DFT results

formula & system & functional & remark & result \\
\hline
Ru(0001)-(2×2) with 0.25 ML of O in hcp sites & surface Ru atom (bonded to 9 Ru, and to O and C of the adsorbate; 1.2 Å below the adsorbate-free surface's top heavy atom; one of 3 alike) beside intact adsorbed W(CO)6, coverage 0.99 per nm² & r2SCAN ΔSCF on r2SCAN+rVV10 geometries & its lab check passed, but had no case like this; at best metastable, as a reacted form is lower & Ru 3d5/2 core-level binding energy (CLBE, Fermi-level reference, aligned to one measured peak) 279.86 eV; Ru 3d5/2 chemical shift referenced to the substrate's own Ru 3d5/2 line -0.14 eV; initial-state component of the Ru 3d5/2 binding energy shift with respect to the substrate line -0.14 eV; final-state (screening) contribution to the Ru 3d5/2 binding energy shift from the substrate line 0.00 eV \\
pristine RuAl(110) & surface Ru atom (bonded to 6 Al and 4 Ru, and to Zr of the adsorbate; 0.2 Å below the adsorbate-free surface's top heavy atom) beside intact adsorbed ZrCl4, coverage 1.00 per nm² & r2SCAN ΔSCF on r2SCAN+rVV10 geometries & its lab check passed, but had no case like this; its calibration, in a metal, may not carry over & Ru 3d5/2 core-level binding energy (CLBE, Fermi-level reference, aligned to one measured peak) 278.93 eV \\